Calculated properties

Q: What does SG4 give for a Zr dopant on a Sc site (Zr_Sc) in scandium copper silicide ScCu2Si2 (I4/mmm) (1-in-5 replacement)?
A: The energy of substitution is 0.0 eV.

Task: estimate the r2SCAN result for the (110) surface of intermetallic MnPd2In (Fm-3m) (8.9 Å thick layer) (remark: doubtful).
Answer: spin polarization near the Fermi level -15.06 %

Task: estimate the PBEsol result for Al substituting for Sn (next to 3 Pd and 3 Rh) in La2Rh3PdSn2 (P3m1) (1 in 8).
Answer: energy of substitution 0.0 eV

Task: estimate the HSE06+D3(BJ) result for neutral antisite S on the Se sublattice (S_Se) in VMoS3Se (Pmm2) (supercell size: 24 atoms, reference: pure elements) (remark: doubtful: it includes the strain energy of another functional's geometry).
Answer: E_f -0.5 eV

Task: estimate the EAM (force field) result for TaCoNi2 (I-4m2).
Answer: volume 12 Å³ per atom

Q: What does HSE06 give for CaSr2BaSb2O (I4mm)?
A: The volume is 31 Å³ per atom.

Task: estimate the PBEsol result for Ta3NbNi2Si4 (Cm).
Answer: longitudinal acoustic velocity (polycrystalline average) 6.296 km s⁻¹, polycrystalline shear wave velocity 3.647 km s⁻¹ and elastic Debye temperature θ_D 501.6 K

Task: estimate the PBEsol result for a Hf dopant on a La site (Hf_La) in barium lanthanum tantalum oxide Ba2LaTaO6 (C2/m) (1-in-4 replacement) (remark: doubtful).
Answer: net spin magnetization integrated over the cell 0.382 μB and max. atomic spin moment m_s 0.055 μB

Q: What does HSE06 give for Fe substituting for Nb in a sheet of NbTe2 (1 in 12)?
A: The max. atomic spin moment m_s is 3.098 μB.

Q: What does PET-OMat-S (machine-learned potential) give for the tungsten molybdenum nitride W3MoN4 (Pmn2_1)?
A: The bulk modulus B_0 is 357 GPa.

Task: estimate the HSE06 result for the (10-10) surface of FrKI2 (R-3m) (12.0 Å film).
Answer: surface energy 0.2 J m⁻²

Q: What does vdW-DF3-opt2 give for a sheet of AlNaP2Se6 (C2) (3-layer-thick film)?
A: The electron affinity (EA) is 4.2 eV.

Q: What does DD-r2SCANH give for a neutral interstitial H atom (H_i) in sodium beryllium arsenide NaBe4As3 (P4/mmm) (64-atom supercell)?
A: The computed widest band gap in the vicinity of the Fermi level is 1.051 eV, the computed HOMO-LUMO gap is 1.051 eV and the net spin magnetization integrated over the cell is 1 μB.

Q: What does r2SCAN give for the sodium calcium tantalum nitride Na3CaTa4N8 (R-3m)?
A: The volume is 12 Å³ per atom.

Q: What does HSE06 give for a neutral Tl vacancy defect (Vac_Tl) in intermetallic Pr3Tl (Pm-3m) (32-atom supercell) (remark: doubtful)?
A: The net spin magnetization integrated over the cell is 63.45 μB.

Q: What does LDA give for an In dopant on a Si site (In_Si) in TiHf2SiO8 (I-4m2) (1-in-4 replacement) (remark: doubtful: it includes the strain energy of another functional's geometry)?
A: The energy of substitution is 7.9 eV.

Task: estimate the r2SCAN+rVV10 result for the (10-11) surface of CoPt2Al4 (R-3m) (10.7 Å film).
Answer: DOS near E_F (about ±0.2 eV) 0.199 states/eV per atom

Task: estimate the MACE-MPA-0 (machine-learned potential) result for the palladium antimonide Pd3Sb2 (Ibam).
Answer: volume 19 Å³ per atom

Task: estimate the BEEF-vdW result for an As dopant on a N site (As_N) (site 1 of 3) in Zr4Hf2CN5 (Pmmm) (1-in-20 replacement) (remark: doubtful: it includes the strain energy of another functional's geometry).
Answer: energy of substitution 4.5 eV

Q: What does HSEsol give for a neutral Sr vacancy defect (Vac_Sr) in strontium zinc silicide SrZnSi (P6_3/mmc) (24-atom supercell)?
A: The DOS near E_F (about ±0.4 eV) is 0.315 states/eV per atom.

Task: estimate the BEEF-vdW result for a Ru dopant on a Co site (Ru_Co) in intermetallic CoAg (R-3m) (1-in-16 replacement) (remark: doubtful: it includes the strain energy of another functional's geometry).
Answer: energy of substitution 0.2 eV

Task: estimate the r2SCAN result for a Pb dopant on a Cu site (Pb_Cu) in potassium copper niobium sulfide K2CuNbS4 (Fddd) (1-in-4 replacement).
Answer: average distance from the impurity site to the 4 nearest atoms 2.994 Å and atomic volume change ΔΩ/Ω_0 4.095 %

Task: estimate the LDA result for the (110) surface of intermetallic Y8FeGa2 (C2/m) (14.3 Å thick layer).
Answer: computed VBM–CBM gap 0.0 eV

Q: What does LDA give for Ru3Ir2Co (P-3m1) (remark: doubtful: it includes the strain energy of another functional's geometry)?
A: The formation energy from the elements is 0.1 eV atom⁻¹.

Q: What does r2SCAN+D3(BJ) give for a Sn dopant on a Sb site (Sn_Sb) (3-fold site) in Sb2AsSe2 (C2/m) (1-in-12 replacement)?
A: The energy of substitution is 0.3 eV.

Q: What does r2SCAN+rVV10 give for intermetallic Co5Cu2 (R-3m)?
A: The magnetic moment per atom is 1.3 μ_B/atom.

Task: estimate the r2SCAN result for a (100) film of W5Mo4 (about 9 Å thick, with Ta for the outermost W) (remark: doubtful).
Answer: DOS near E_F (about ±0.2 eV) 0.763 states/eV per atom

Task: estimate the PET-MAD-S 1.6 (machine-learned potential) result for Si substituting for Ga in Sc10Ga3As3 (P-62m) (1 in 6).
Answer: energy of substitution -0.4 eV

Task: estimate the r2SCAN result for a Se dopant on a S site (Se_S) (site 3 of 6) in hafnium tantalum tin sulfide HfTaSnS6 (P3m1) (1-in-24 replacement) (remark: doubtful: it includes the strain energy of another functional's geometry).
Answer: energy of substitution 0.3 eV

Q: What does HSE06 give for a neutral Au vacancy defect (Vac_Au) in intermetallic BaAuZn2Ga (I4mm) (supercell size: 25 atoms, reference: pure elements) (remark: doubtful: it includes the strain energy of another functional's geometry)?
A: The E_f is 1.6 eV.

Q: What does r2SCAN give for Sc5GeTe5 (C2/m)?
A: The DOS near E_F (about ±0.4 eV) is 0.304 states/eV per atom.

Q: What does HSEsol give for the (11-20) surface of Ti4SiC2S (P-6m2) (6.2 Å thick layer) (remark: doubtful: it includes the strain energy of another functional's geometry)?
A: The surface energy is 2.6 J m⁻².